[r2SCAN+rVV10] hexagonal HoMnPS (space group P63mc) (remark: 4f moments left out): net magnetic moment μ = 0.00 μB per atom